DFT results

V₄Rh(0 1 0) surface (space group C2/m, #12)
functional: r²SCAN
workfunction: 4.55 eV

NiCoTe₃ (space group P312, #149)
functional: r2SCAN+rVV10
remark: the magnetic order is undecided
site magnetic moment (max.): 0.32 μB
spontaneous magnetization: 0.02 T
spin polarization ratio at the Fermi energy (absolute value): 10 %
E(lowest non-FM order) − E(FM): 4 meV per magnetic atom

Al₃SbO₆ (space group P2₁/m, #11)
functional: r2SCAN+rVV10
average volume per atom: 10.9 Å³/atom

SrCuS2O6 (space group P-1)
functional: r²SCAN
calculated direct band gap: 0.58 eV